## PtTe2 (P-3m1), +1% uniaxial strain along [11-20]
PET-OMat-S (machine-learned potential) results
ΔE vs. the undeformed cell: 0.833 meV atom⁻¹
uniaxial stress σ (positive in tension): 1.003 GPa

## CoPdNi4 (P3m1), +2.4% strain along [11-20], no Poisson relaxation
PET-OMat-S (machine-learned potential) results
ΔE vs. the undeformed cell: 6.376 meV atom⁻¹
uniaxial stress σ (positive in tension): 6.998 GPa

## TiCo2Pt (P4/mmm), -1.5% biaxial strain in the (001) plane
SevenNet-l3i5 (machine-learned potential) results
ΔE vs. the undeformed cell: 4.954 meV atom⁻¹
⟨σ∥⟩ (tension positive): -4.252 GPa

## Lu3ScB8 (P6/mmm), +2% biaxial strain in the (11-20) plane
MACE-MPA-0 (machine-learned potential) results
ΔE vs. the undeformed cell: 11.83 meV atom⁻¹
⟨σ∥⟩ (tension positive): 8.338 GPa

## zirconium dialuminide (ZrAl2) (P6/mmm), uniaxially strained by -3% along [1-100]
DFT-HSE06 results
remark: doubtful
ΔE vs. the undeformed cell: 8.327 meV atom⁻¹

## BaNbP2O8 (C2/m), +2.25% uniaxial strain along [100]
r2SCAN+rVV10 results
ΔE vs. the undeformed cell: 1.238 meV atom⁻¹
uniaxial stress σ (positive in tension): 1.187 GPa

## tetragonal silver cadmium iodide (I-42m), (100)-plane biaxial strain: +1.2%
DFT-PBEsol results
ΔE vs. the undeformed cell: 0.501 meV atom⁻¹
⟨σ∥⟩ (tension positive): 0.181 GPa

## CdB2O4 (Cccm), -1.6% uniaxial strain along [100]
DFT-PBEsol results
ΔE vs. the undeformed cell: 3.364 meV atom⁻¹
uniaxial stress σ (positive in tension): -7.188 GPa